Relaxed structures from a DFT study of these cases:
- a 2-atom Ni cluster on bare rutile TiO2(110)
- a single Ni adatom on bare rutile TiO2(110)
- a 3-atom Ni cluster on bare rutile TiO2(110)
- a 4-atom Ni cluster on bare rutile TiO2(110)
- a 5-atom Ni cluster on bare rutile TiO2(110)
- a 6-atom Ni cluster on bare rutile TiO2(110)

They can include metastable forms and reference structures, such as a clean host or a free molecule. Learned potentials proposed many of the starting structures, and made any amorphous part.

A slab (H12Ni4O78Ti36, net moment 2.5 μB), relaxed in r2SCAN+rVV10 with the first 54 atoms held:
130
Lattice="10.9719 0 0 3.3121 10.4601 0 0 0 28.6" pbc="T T F"
H 0.693 0.504 2
H 3.074 2.247 2
H 5.455 3.991 2
H 7.836 5.734 2
H 10.216 7.477 2
H 12.597 9.221 2
H 6.2 1.511 2.433
O 2.484 1.582 2.391
O 4.865 3.325 2.391
H 8.581 3.255 2.433
H 10.962 4.998 2.433
O 7.245 5.068 2.391
H 2.371 6.741 2.433
O 9.626 6.812 2.391
H 4.751 8.485 2.433
O 12.007 8.555 2.391
H 7.132 10.228 2.433
O 3.415 10.298 2.391
O 6.676 0.872 3.001
O 9.057 2.615 3.001
O 11.438 4.358 3.001
O 2.846 6.102 3.001
O 5.227 7.845 3.001
O 7.608 9.588 3.001
Ti 0 0 4.27
Ti 5.486 0 4.27
O 9.032 0.152 4.27
O 4.321 1.591 4.27
Ti 2.381 1.743 4.27
Ti 7.867 1.743 4.27
O 11.413 1.895 4.27
O 6.701 3.335 4.27
Ti 4.761 3.487 4.27
Ti 10.247 3.487 4.27
O 2.821 3.639 4.27
O 9.082 5.078 4.27
Ti 1.656 5.23 4.27
Ti 7.142 5.23 4.27
O 5.202 5.382 4.27
O 11.463 6.822 4.27
Ti 4.037 6.973 4.27
Ti 9.523 6.973 4.27
O 7.583 7.125 4.27
O 2.871 8.565 4.27
Ti 6.417 8.717 4.27
Ti 11.903 8.717 4.27
O 9.964 8.869 4.27
O 5.252 10.308 4.27
O 6.676 0.872 5.538
O 9.057 2.615 5.538
O 11.438 4.358 5.538
O 2.846 6.102 5.538
O 5.227 7.845 5.538
O 7.608 9.588 5.538
O 2.411 1.735 6.295
O 4.784 3.477 6.309
O 7.165 5.219 6.306
O 9.551 6.964 6.309
O 11.926 8.699 6.31
O 3.317 10.431 6.296
Ti 1.188 0.839 7.414
Ti 8.372 6.117 7.441
O 11.017 2.437 7.542
Ti 3.582 2.607 7.461
O 2.429 4.172 7.546
Ti 5.979 4.354 7.462
O 4.817 5.922 7.547
O 7.197 7.669 7.549
Ti 10.771 7.854 7.527
O 9.568 9.417 7.543
Ti 13.076 9.553 7.527
O 8.643 0.703 7.552
Ti 6.686 0.856 7.582
O 4.743 1.033 7.56
Ti 9.075 2.609 7.62
O 7.117 2.776 7.551
Ti 11.449 4.345 7.632
O 9.503 4.516 7.565
O 11.881 6.247 7.58
O 3.295 7.996 7.59
Ti 7.623 9.574 7.637
O 5.674 9.744 7.56
Ti 2.867 6.084 7.663
Ti 5.24 7.832 7.652
O 0.042 0.021 8.805
O 2.404 1.742 8.841
O 4.776 3.487 8.861
O 7.151 5.22 8.864
O 9.523 6.96 8.858
O 11.89 8.71 8.853
O 6.697 0.87 9.518
O 9.037 2.63 9.546
O 2.883 6.034 9.544
O 5.273 7.801 9.546
O 7.636 9.568 9.539
O 11.457 4.317 9.552
Ti 2.409 1.735 10.618
Ti 4.758 3.49 10.64
Ti 7.153 5.228 10.642
Ti 9.533 6.924 10.642
Ti 3.425 10.432 10.589
Ti 7.781 1.784 10.802
O 2.954 8.616 10.8
Ti 11.99 8.755 10.8
O 9.172 0.194 10.871
O 11.501 1.856 10.947
Ti 1.627 5.138 10.93
O 5.301 10.344 10.944
O 4.332 1.628 10.981
O 6.678 3.344 11.007
Ti 10.247 3.436 11.03
O 2.877 3.596 11.011
O 9.038 5.054 11.009
O 5.229 5.321 11.024
O 11.406 6.76 10.968
Ti 4.055 6.943 10.976
O 7.606 7.046 11.002
Ti 6.416 8.654 11.003
O 9.915 8.757 11.046
Ti 8.713 10.418 10.954
O 6.76 0.737 12.057
O 9.117 2.448 12.12
O 11.447 4.316 12.086
O 2.738 6.22 12.101
O 5.208 7.836 12.082
O 7.601 9.575 12.087
Ni 12.297 7.447 12.676
Ni 10.805 9.496 12.705
Ni 9.225 0.624 12.794
Ni 12.598 9.143 14.096

A slab (H12Ni4O78Ti36, net moment 2.4 μB), relaxed in r2SCAN+rVV10 with the first 54 atoms held:
130
Lattice="10.9719 0 0 3.3121 10.4601 0 0 0 28.6" pbc="T T F"
H 0.693 0.504 2
H 3.074 2.247 2
H 5.455 3.991 2
H 7.836 5.734 2
H 10.216 7.477 2
H 12.597 9.221 2
H 6.2 1.511 2.433
O 2.484 1.582 2.391
O 4.865 3.325 2.391
H 8.581 3.255 2.433
H 10.962 4.998 2.433
O 7.245 5.068 2.391
H 2.371 6.741 2.433
O 9.626 6.812 2.391
H 4.751 8.485 2.433
O 12.007 8.555 2.391
H 7.132 10.228 2.433
O 3.415 10.298 2.391
O 6.676 0.872 3.001
O 9.057 2.615 3.001
O 11.438 4.358 3.001
O 2.846 6.102 3.001
O 5.227 7.845 3.001
O 7.608 9.588 3.001
Ti 0 0 4.27
Ti 5.486 0 4.27
O 9.032 0.152 4.27
O 4.321 1.591 4.27
Ti 2.381 1.743 4.27
Ti 7.867 1.743 4.27
O 11.413 1.895 4.27
O 6.701 3.335 4.27
Ti 4.761 3.487 4.27
Ti 10.247 3.487 4.27
O 2.821 3.639 4.27
O 9.082 5.078 4.27
Ti 1.656 5.23 4.27
Ti 7.142 5.23 4.27
O 5.202 5.382 4.27
O 11.463 6.822 4.27
Ti 4.037 6.973 4.27
Ti 9.523 6.973 4.27
O 7.583 7.125 4.27
O 2.871 8.565 4.27
Ti 6.417 8.717 4.27
Ti 11.903 8.717 4.27
O 9.964 8.869 4.27
O 5.252 10.308 4.27
O 6.676 0.872 5.538
O 9.057 2.615 5.538
O 11.438 4.358 5.538
O 2.846 6.102 5.538
O 5.227 7.845 5.538
O 7.608 9.588 5.538
O 2.396 1.72 6.298
O 4.783 3.475 6.301
O 7.163 5.22 6.309
O 9.542 6.959 6.307
O 11.929 8.704 6.303
O 3.341 10.447 6.3
Ti 3.56 2.586 7.447
Ti 10.749 7.85 7.444
O 8.639 0.699 7.536
Ti 1.192 0.854 7.529
Ti 5.964 4.338 7.455
O 9.496 4.517 7.549
Ti 8.354 6.094 7.467
O 7.2 7.667 7.546
O 9.572 9.41 7.546
Ti 13.153 9.596 7.486
Ti 6.694 0.852 7.644
O 4.749 1.026 7.568
O 11.022 2.45 7.557
Ti 9.07 2.599 7.603
O 7.12 2.77 7.558
O 2.424 4.182 7.557
Ti 11.449 4.36 7.631
O 4.811 5.919 7.551
O 11.886 6.264 7.566
O 3.294 7.992 7.589
Ti 7.618 9.581 7.628
O 5.677 9.736 7.584
Ti 2.866 6.086 7.675
Ti 5.248 7.822 7.666
O 2.42 1.746 8.817
O 4.796 3.49 8.845
O 11.885 8.719 8.843
O 14.279 10.456 8.822
O 7.16 5.226 8.864
O 9.535 6.956 8.865
O 6.722 0.844 9.547
O 9.052 2.616 9.521
O 11.411 4.397 9.539
O 5.289 7.772 9.549
O 7.645 9.547 9.543
O 2.868 6.058 9.566
Ti 2.491 1.741 10.645
Ti 4.797 3.5 10.624
Ti 7.148 5.227 10.646
Ti 9.546 6.951 10.646
Ti 11.912 8.647 10.623
O 11.482 1.891 10.738
Ti 3.321 10.431 10.724
Ti 10.197 3.502 10.829
O 2.821 8.525 10.835
O 4.378 1.636 10.945
O 2.926 3.618 10.925
Ti 6.499 8.671 10.922
O 5.324 10.334 10.865
Ti 7.791 1.726 10.961
O 6.724 3.371 11
O 9.074 5.076 11.024
Ti 1.69 5.195 11.011
O 5.27 5.364 11.028
O 11.435 6.795 11.016
Ti 4.033 6.969 11.008
O 7.625 7.061 11.039
O 9.984 8.782 10.991
Ti 8.815 10.413 11.012
O 9.008 0.031 11.076
O 6.683 0.857 12.095
O 9.165 2.452 12.067
O 11.566 4.1 12.085
O 2.857 6.091 12.093
O 5.102 8.081 12.106
O 7.598 9.584 12.08
Ni 0.839 2.205 12.627
Ni 9.864 0.732 12.743
Ni 4.633 9.993 12.684
Ni 0.459 0.714 14.384

A slab (H12Ni4O78Ti36, net moment 2.6 μB), relaxed in PBEsol with the first 54 atoms held:
130
Lattice="10.9719 0 0 3.3121 10.4601 0 0 0 28.6" pbc="T T F"
H 0.693 0.504 2
H 3.074 2.247 2
H 5.455 3.991 2
H 7.836 5.734 2
H 10.216 7.477 2
H 12.597 9.221 2
H 6.2 1.511 2.433
O 2.484 1.582 2.391
O 4.865 3.325 2.391
H 8.581 3.255 2.433
H 10.962 4.998 2.433
O 7.245 5.068 2.391
H 2.371 6.741 2.433
O 9.626 6.812 2.391
H 4.751 8.485 2.433
O 12.007 8.555 2.391
H 7.132 10.228 2.433
O 3.415 10.298 2.391
O 6.676 0.872 3.001
O 9.057 2.615 3.001
O 11.438 4.358 3.001
O 2.846 6.102 3.001
O 5.227 7.845 3.001
O 7.608 9.588 3.001
Ti 0 0 4.27
Ti 5.486 0 4.27
O 9.032 0.152 4.27
O 4.321 1.591 4.27
Ti 2.381 1.743 4.27
Ti 7.867 1.743 4.27
O 11.413 1.895 4.27
O 6.701 3.335 4.27
Ti 4.761 3.487 4.27
Ti 10.247 3.487 4.27
O 2.821 3.639 4.27
O 9.082 5.078 4.27
Ti 1.656 5.23 4.27
Ti 7.142 5.23 4.27
O 5.202 5.382 4.27
O 11.463 6.822 4.27
Ti 4.037 6.973 4.27
Ti 9.523 6.973 4.27
O 7.583 7.125 4.27
O 2.871 8.565 4.27
Ti 6.417 8.717 4.27
Ti 11.903 8.717 4.27
O 9.964 8.869 4.27
O 5.252 10.308 4.27
O 6.676 0.872 5.538
O 9.057 2.615 5.538
O 11.438 4.358 5.538
O 2.846 6.102 5.538
O 5.227 7.845 5.538
O 7.608 9.588 5.538
O 2.425 1.749 6.286
O 4.78 3.473 6.301
O 7.165 5.224 6.311
O 9.538 6.961 6.318
O 11.913 8.702 6.314
O 3.321 10.442 6.293
Ti 1.257 0.877 7.41
O 8.641 0.696 7.546
O 11.019 2.447 7.55
Ti 3.639 2.602 7.544
Ti 5.95 4.305 7.499
O 4.81 5.94 7.549
Ti 8.339 6.057 7.458
Ti 10.738 7.81 7.47
O 9.577 9.412 7.541
Ti 13.14 9.558 7.452
Ti 6.716 0.844 7.598
O 4.746 1.019 7.583
O 7.134 2.766 7.561
O 2.423 4.193 7.571
O 9.497 4.512 7.563
Ti 2.878 6.075 7.601
O 11.882 6.264 7.551
O 7.186 7.668 7.553
O 3.289 8.003 7.556
O 5.678 9.742 7.561
Ti 9.082 2.596 7.655
Ti 11.455 4.342 7.651
Ti 5.258 7.828 7.654
Ti 7.635 9.559 7.652
O 2.361 1.714 8.773
O 4.813 3.507 8.815
O 14.274 10.438 8.821
O 7.172 5.235 8.869
O 9.545 6.972 8.877
O 11.911 8.705 8.87
O 6.729 0.832 9.532
O 2.849 6.131 9.53
O 9.081 2.608 9.562
O 11.399 4.415 9.552
O 5.249 7.838 9.561
O 7.674 9.504 9.553
Ti 2.293 1.659 10.602
Ti 14.263 10.426 10.595
O 4.269 1.525 10.673
O 2.763 3.581 10.675
Ti 7.197 5.251 10.659
Ti 9.544 6.97 10.66
Ti 11.925 8.712 10.651
Ti 4.71 3.429 10.751
O 11.385 1.804 10.889
Ti 1.71 5.345 10.854
O 5.178 10.279 10.88
Ti 8.944 10.449 10.853
O 9.044 0.093 11.012
Ti 8 1.793 10.983
O 6.81 3.421 11.031
Ti 10.332 3.53 11.031
O 5.337 5.432 11.035
Ti 4.144 7.059 10.981
O 2.839 8.566 11.005
Ti 6.504 8.759 11.032
O 9.14 5.139 11.056
O 11.471 6.853 11.051
O 7.678 7.134 11.061
O 10.016 8.839 11.057
O 6.599 1.017 12.089
O 9.138 2.614 12.105
O 11.693 4.161 12.114
O 2.982 5.958 12.088
O 5.269 7.898 12.104
O 7.515 9.866 12.114
Ni 3.933 1.331 12.57
Ni 5.818 2.757 12.618
Ni 2.476 3.32 12.572
Ni 4.404 4.685 12.62

A slab (H12Ni4O78Ti36, net moment 2.6 μB), relaxed in rev-vdW-DF2 with the first 54 atoms held:
130
Lattice="10.9719 0 0 3.3121 10.4601 0 0 0 28.6" pbc="T T F"
H 0.693 0.504 2
H 3.074 2.247 2
H 5.455 3.991 2
H 7.836 5.734 2
H 10.216 7.477 2
H 12.597 9.221 2
H 6.2 1.511 2.433
O 2.484 1.582 2.391
O 4.865 3.325 2.391
H 8.581 3.255 2.433
H 10.962 4.998 2.433
O 7.245 5.068 2.391
H 2.371 6.741 2.433
O 9.626 6.812 2.391
H 4.751 8.485 2.433
O 12.007 8.555 2.391
H 7.132 10.228 2.433
O 3.415 10.298 2.391
O 6.676 0.872 3.001
O 9.057 2.615 3.001
O 11.438 4.358 3.001
O 2.846 6.102 3.001
O 5.227 7.845 3.001
O 7.608 9.588 3.001
Ti 0 0 4.27
Ti 5.486 0 4.27
O 9.032 0.152 4.27
O 4.321 1.591 4.27
Ti 2.381 1.743 4.27
Ti 7.867 1.743 4.27
O 11.413 1.895 4.27
O 6.701 3.335 4.27
Ti 4.761 3.487 4.27
Ti 10.247 3.487 4.27
O 2.821 3.639 4.27
O 9.082 5.078 4.27
Ti 1.656 5.23 4.27
Ti 7.142 5.23 4.27
O 5.202 5.382 4.27
O 11.463 6.822 4.27
Ti 4.037 6.973 4.27
Ti 9.523 6.973 4.27
O 7.583 7.125 4.27
O 2.871 8.565 4.27
Ti 6.417 8.717 4.27
Ti 11.903 8.717 4.27
O 9.964 8.869 4.27
O 5.252 10.308 4.27
O 6.676 0.872 5.538
O 9.057 2.615 5.538
O 11.438 4.358 5.538
O 2.846 6.102 5.538
O 5.227 7.845 5.538
O 7.608 9.588 5.538
O 2.426 1.746 6.299
O 4.785 3.474 6.317
O 7.164 5.216 6.322
O 9.541 6.956 6.326
O 11.917 8.696 6.323
O 3.325 10.438 6.303
Ti 1.236 0.907 7.431
Ti 5.927 4.334 7.533
Ti 8.316 6.084 7.475
Ti 10.715 7.839 7.49
Ti 13.117 9.59 7.472
O 8.643 0.692 7.565
Ti 6.697 0.867 7.627
O 4.746 1.019 7.604
O 11.022 2.443 7.571
Ti 3.619 2.636 7.566
O 7.134 2.766 7.589
O 2.425 4.188 7.59
O 9.498 4.511 7.59
O 4.812 5.936 7.573
Ti 2.861 6.098 7.629
O 11.882 6.262 7.577
O 7.189 7.664 7.574
O 3.29 8.003 7.584
O 9.578 9.408 7.561
O 5.677 9.741 7.588
Ti 9.069 2.616 7.69
Ti 11.441 4.362 7.686
Ti 5.241 7.847 7.689
Ti 7.618 9.58 7.686
O 2.367 1.716 8.809
O 4.807 3.503 8.863
O 7.173 5.236 8.901
O 9.544 6.971 8.908
O 11.91 8.703 8.901
O 14.276 10.439 8.855
O 6.726 0.828 9.566
O 9.082 2.606 9.6
O 11.406 4.406 9.592
O 2.851 6.121 9.567
O 5.255 7.829 9.6
O 7.675 9.504 9.591
Ti 2.306 1.659 10.641
Ti 14.27 10.423 10.637
Ti 7.194 5.241 10.7
Ti 9.545 6.963 10.699
Ti 11.927 8.706 10.691
O 4.271 1.523 10.764
Ti 4.722 3.43 10.824
O 2.767 3.575 10.768
O 11.394 1.807 10.944
Ti 1.714 5.336 10.912
O 5.189 10.278 10.932
Ti 8.944 10.445 10.908
Ti 8.002 1.785 11.033
Ti 4.145 7.052 11.031
O 2.844 8.562 11.048
O 9.049 0.09 11.056
O 6.806 3.409 11.074
Ti 10.333 3.526 11.092
O 9.139 5.13 11.097
O 5.332 5.423 11.082
O 11.472 6.846 11.095
O 7.676 7.127 11.103
Ti 6.508 8.749 11.092
O 10.017 8.833 11.102
O 6.614 1.002 12.146
O 2.978 5.968 12.147
O 9.138 2.607 12.171
O 11.675 4.181 12.185
O 5.268 7.892 12.171
O 7.535 9.834 12.184
Ni 3.91 1.312 12.702
Ni 5.813 2.747 12.735
Ni 2.457 3.292 12.704
Ni 4.398 4.674 12.737

A slab (H12Ni4O78Ti36, net moment 2.1 μB), relaxed in PBEsol with the first 54 atoms held:
130
Lattice="10.9719 0 0 3.3121 10.4601 0 0 0 28.6" pbc="T T F"
H 0.693 0.504 2
H 3.074 2.247 2
H 5.455 3.991 2
H 7.836 5.734 2
H 10.216 7.477 2
H 12.597 9.221 2
H 6.2 1.511 2.433
O 2.484 1.582 2.391
O 4.865 3.325 2.391
H 8.581 3.255 2.433
H 10.962 4.998 2.433
O 7.245 5.068 2.391
H 2.371 6.741 2.433
O 9.626 6.812 2.391
H 4.751 8.485 2.433
O 12.007 8.555 2.391
H 7.132 10.228 2.433
O 3.415 10.298 2.391
O 6.676 0.872 3.001
O 9.057 2.615 3.001
O 11.438 4.358 3.001
O 2.846 6.102 3.001
O 5.227 7.845 3.001
O 7.608 9.588 3.001
Ti 0 0 4.27
Ti 5.486 0 4.27
O 9.032 0.152 4.27
O 4.321 1.591 4.27
Ti 2.381 1.743 4.27
Ti 7.867 1.743 4.27
O 11.413 1.895 4.27
O 6.701 3.335 4.27
Ti 4.761 3.487 4.27
Ti 10.247 3.487 4.27
O 2.821 3.639 4.27
O 9.082 5.078 4.27
Ti 1.656 5.23 4.27
Ti 7.142 5.23 4.27
O 5.202 5.382 4.27
O 11.463 6.822 4.27
Ti 4.037 6.973 4.27
Ti 9.523 6.973 4.27
O 7.583 7.125 4.27
O 2.871 8.565 4.27
Ti 6.417 8.717 4.27
Ti 11.903 8.717 4.27
O 9.964 8.869 4.27
O 5.252 10.308 4.27
O 6.676 0.872 5.538
O 9.057 2.615 5.538
O 11.438 4.358 5.538
O 2.846 6.102 5.538
O 5.227 7.845 5.538
O 7.608 9.588 5.538
O 2.399 1.743 6.298
O 4.779 3.486 6.311
O 7.157 5.225 6.31
O 9.546 6.97 6.303
O 11.933 8.718 6.312
O 3.308 10.433 6.301
Ti 1.161 0.834 7.436
Ti 8.373 6.131 7.443
O 4.738 1.033 7.543
O 11.011 2.449 7.547
Ti 3.57 2.601 7.453
O 7.115 2.778 7.537
Ti 5.972 4.361 7.468
Ti 10.784 7.866 7.509
O 8.634 0.71 7.577
Ti 6.679 0.863 7.622
O 2.428 4.183 7.557
O 9.508 4.522 7.551
O 4.808 5.929 7.555
O 11.882 6.246 7.569
O 7.193 7.675 7.551
O 3.295 7.998 7.594
O 9.564 9.424 7.553
Ti 13.082 9.571 7.574
O 5.674 9.743 7.551
Ti 9.061 2.624 7.659
Ti 11.444 4.346 7.654
Ti 2.862 6.088 7.691
Ti 5.233 7.842 7.677
Ti 7.617 9.58 7.658
O 0.049 0.033 8.808
O 2.419 1.742 8.833
O 9.518 6.952 8.842
O 11.894 8.679 8.832
O 4.782 3.483 8.86
O 7.148 5.216 8.861
O 6.648 0.909 9.515
O 9.02 2.68 9.53
O 11.449 4.327 9.55
O 5.274 7.814 9.541
O 7.613 9.591 9.531
O 2.874 6.056 9.55
Ti 2.415 1.74 10.615
Ti 4.761 3.491 10.644
Ti 7.139 5.233 10.647
Ti 9.52 6.935 10.634
Ti 0.09 0.017 10.661
O 9.097 0.188 10.666
O 2.97 8.637 10.795
Ti 12.005 8.751 10.799
Ti 7.773 1.766 10.86
O 11.52 1.896 10.912
O 4.33 1.642 11.005
O 6.675 3.358 11.04
Ti 10.232 3.46 11.006
O 2.878 3.611 11.008
O 9.022 5.056 11.027
Ti 12.594 5.152 10.971
O 5.219 5.33 11.021
O 11.388 6.754 10.95
Ti 4.034 6.956 10.996
O 7.594 7.051 10.999
Ti 6.406 8.666 11.006
O 9.898 8.778 10.963
O 5.294 10.36 10.957
Ti 8.72 10.422 10.967
O 6.761 0.731 12.074
O 9.177 2.373 12.087
O 11.434 4.321 12.089
O 2.724 6.247 12.119
O 5.206 7.844 12.082
O 7.596 9.573 12.084
Ni 9.293 0.485 12.553
Ni 12.204 7.448 12.643
Ni 10.724 9.362 12.643
Ni 12.538 9.23 14.003

A slab (H12Ni4O78Ti36, net moment 2.1 μB), relaxed in rev-vdW-DF2 with the first 54 atoms held:
130
Lattice="10.9719 0 0 3.3121 10.4601 0 0 0 28.6" pbc="T T F"
H 0.693 0.504 2
H 3.074 2.247 2
H 5.455 3.991 2
H 7.836 5.734 2
H 10.216 7.477 2
H 12.597 9.221 2
H 6.2 1.511 2.433
O 2.484 1.582 2.391
O 4.865 3.325 2.391
H 8.581 3.255 2.433
H 10.962 4.998 2.433
O 7.245 5.068 2.391
H 2.371 6.741 2.433
O 9.626 6.812 2.391
H 4.751 8.485 2.433
O 12.007 8.555 2.391
H 7.132 10.228 2.433
O 3.415 10.298 2.391
O 6.676 0.872 3.001
O 9.057 2.615 3.001
O 11.438 4.358 3.001
O 2.846 6.102 3.001
O 5.227 7.845 3.001
O 7.608 9.588 3.001
Ti 0 0 4.27
Ti 5.486 0 4.27
O 9.032 0.152 4.27
O 4.321 1.591 4.27
Ti 2.381 1.743 4.27
Ti 7.867 1.743 4.27
O 11.413 1.895 4.27
O 6.701 3.335 4.27
Ti 4.761 3.487 4.27
Ti 10.247 3.487 4.27
O 2.821 3.639 4.27
O 9.082 5.078 4.27
Ti 1.656 5.23 4.27
Ti 7.142 5.23 4.27
O 5.202 5.382 4.27
O 11.463 6.822 4.27
Ti 4.037 6.973 4.27
Ti 9.523 6.973 4.27
O 7.583 7.125 4.27
O 2.871 8.565 4.27
Ti 6.417 8.717 4.27
Ti 11.903 8.717 4.27
O 9.964 8.869 4.27
O 5.252 10.308 4.27
O 6.676 0.872 5.538
O 9.057 2.615 5.538
O 11.438 4.358 5.538
O 2.846 6.102 5.538
O 5.227 7.845 5.538
O 7.608 9.588 5.538
O 2.4 1.738 6.308
O 4.782 3.482 6.321
O 7.159 5.223 6.32
O 9.549 6.968 6.315
O 11.934 8.714 6.326
O 3.311 10.43 6.313
Ti 1.165 0.825 7.455
Ti 3.578 2.588 7.473
Ti 5.979 4.353 7.486
Ti 8.387 6.113 7.46
Ti 10.789 7.862 7.536
O 8.636 0.707 7.594
Ti 6.688 0.858 7.649
O 4.74 1.03 7.563
O 11.015 2.446 7.567
O 7.116 2.776 7.562
O 2.43 4.178 7.575
O 9.507 4.521 7.574
O 4.813 5.924 7.577
O 11.884 6.244 7.59
O 7.196 7.673 7.572
O 3.3 7.996 7.617
O 9.565 9.419 7.572
Ti 13.089 9.554 7.6
O 5.676 9.74 7.576
Ti 9.07 2.611 7.691
Ti 11.455 4.342 7.684
Ti 2.868 6.081 7.721
Ti 5.246 7.832 7.712
Ti 7.622 9.571 7.683
O 0.044 0.03 8.843
O 2.423 1.737 8.866
O 4.782 3.479 8.891
O 7.152 5.217 8.894
O 9.519 6.953 8.876
O 11.896 8.681 8.872
O 6.654 0.902 9.55
O 9.029 2.672 9.568
O 11.452 4.329 9.584
O 2.876 6.05 9.586
O 5.279 7.808 9.585
O 7.615 9.589 9.572
Ti 0.087 0.008 10.702
O 9.094 0.183 10.744
Ti 2.415 1.738 10.655
Ti 4.767 3.49 10.684
Ti 7.145 5.232 10.686
Ti 9.527 6.937 10.675
O 2.965 8.624 10.842
Ti 7.776 1.752 10.921
O 11.516 1.895 10.948
Ti 11.992 8.739 10.868
Ti 12.599 5.147 11.021
O 11.398 6.755 10.996
O 7.599 7.054 11.05
O 9.909 8.783 11.016
O 5.295 10.355 11.01
Ti 8.72 10.424 11.011
O 4.334 1.637 11.051
O 6.681 3.357 11.082
Ti 10.232 3.454 11.06
O 2.88 3.607 11.056
O 9.031 5.057 11.071
O 5.222 5.331 11.067
Ti 4.039 6.955 11.054
Ti 6.411 8.667 11.07
O 6.754 0.738 12.131
O 9.168 2.385 12.152
O 11.438 4.317 12.15
O 2.734 6.228 12.18
O 5.205 7.845 12.156
O 7.603 9.573 12.152
Ni 9.339 0.476 12.662
Ni 12.227 7.456 12.759
Ni 10.734 9.35 12.757
Ni 12.553 9.235 14.153

A slab (H12Ni5O78Ti36, net moment 4 μB), relaxed in r2SCAN+rVV10 with the first 54 atoms held:
131
Lattice="10.9719 0 0 3.3121 10.4601 0 0 0 28.6" pbc="T T F"
H 0.693 0.504 2
H 3.074 2.247 2
H 5.455 3.991 2
H 7.836 5.734 2
H 10.216 7.477 2
H 12.597 9.221 2
H 6.2 1.511 2.433
O 2.484 1.582 2.391
O 4.865 3.325 2.391
H 8.581 3.255 2.433
H 10.962 4.998 2.433
O 7.245 5.068 2.391
H 2.371 6.741 2.433
O 9.626 6.812 2.391
H 4.751 8.485 2.433
O 12.007 8.555 2.391
H 7.132 10.228 2.433
O 3.415 10.298 2.391
O 6.676 0.872 3.001
O 9.057 2.615 3.001
O 11.438 4.358 3.001
O 2.846 6.102 3.001
O 5.227 7.845 3.001
O 7.608 9.588 3.001
Ti 0 0 4.27
Ti 5.486 0 4.27
O 9.032 0.152 4.27
O 4.321 1.591 4.27
Ti 2.381 1.743 4.27
Ti 7.867 1.743 4.27
O 11.413 1.895 4.27
O 6.701 3.335 4.27
Ti 4.761 3.487 4.27
Ti 10.247 3.487 4.27
O 2.821 3.639 4.27
O 9.082 5.078 4.27
Ti 1.656 5.23 4.27
Ti 7.142 5.23 4.27
O 5.202 5.382 4.27
O 11.463 6.822 4.27
Ti 4.037 6.973 4.27
Ti 9.523 6.973 4.27
O 7.583 7.125 4.27
O 2.871 8.565 4.27
Ti 6.417 8.717 4.27
Ti 11.903 8.717 4.27
O 9.964 8.869 4.27
O 5.252 10.308 4.27
O 6.676 0.872 5.538
O 9.057 2.615 5.538
O 11.438 4.358 5.538
O 2.846 6.102 5.538
O 5.227 7.845 5.538
O 7.608 9.588 5.538
O 2.408 1.737 6.29
O 4.801 3.49 6.289
O 7.165 5.216 6.314
O 9.525 6.948 6.29
O 11.917 8.7 6.29
O 3.332 10.449 6.293
Ti 1.259 0.848 7.428
Ti 3.665 2.665 7.449
Ti 13.104 9.538 7.427
O 8.645 0.694 7.527
O 11.022 2.436 7.528
O 2.433 4.196 7.54
Ti 10.656 7.776 7.45
O 3.292 8.005 7.539
O 9.56 9.415 7.54
O 5.67 9.749 7.539
O 4.754 1.027 7.554
Ti 9.104 2.576 7.572
O 7.135 2.75 7.582
Ti 6.048 4.352 7.597
O 9.52 4.494 7.583
O 4.796 5.945 7.567
Ti 8.309 6.038 7.599
O 11.881 6.246 7.554
O 7.181 7.69 7.567
Ti 5.264 7.793 7.574
Ti 6.699 0.844 7.666
Ti 11.463 4.34 7.666
Ti 2.848 6.093 7.666
Ti 7.628 9.596 7.665
O 2.376 1.726 8.821
O 4.752 3.463 8.824
O 7.159 5.221 8.829
O 9.562 6.985 8.824
O 11.936 8.725 8.821
O 3.327 10.454 8.852
O 6.716 0.785 9.544
O 9.12 2.538 9.51
O 11.521 4.305 9.546
O 2.804 6.126 9.544
O 5.205 7.888 9.507
O 7.609 9.646 9.544
Ti 2.374 1.716 10.594
Ti 11.943 8.721 10.594
Ti 3.328 10.45 10.623
Ti 4.718 3.431 10.727
Ti 9.599 7.007 10.728
O 6.712 3.301 10.756
O 9.121 5.065 10.756
O 5.199 5.37 10.76
O 7.606 7.133 10.759
O 4.242 1.544 10.942
Ti 7.935 1.711 10.883
Ti 10.257 3.413 10.883
O 11.542 6.89 10.943
Ti 4.051 7.014 10.885
Ti 6.373 8.716 10.879
O 10.076 8.891 10.949
O 9.088 0.112 11.004
O 11.445 1.838 11.004
O 2.777 3.546 10.951
Ti 1.668 5.214 11.02
Ti 7.16 5.217 11.025
O 2.875 8.597 10.995
O 5.231 10.323 10.994
Ti 8.81 10.443 11.022
O 9.042 2.643 12.026
O 5.271 7.794 12.025
O 6.572 1.074 12.11
O 11.285 4.526 12.111
O 3.031 5.911 12.11
O 7.743 9.36 12.11
Ni 6.251 3.015 12.654
Ni 4.786 5.017 12.655
Ni 9.532 5.418 12.654
Ni 8.065 7.419 12.655
Ni 7.159 5.216 13.175
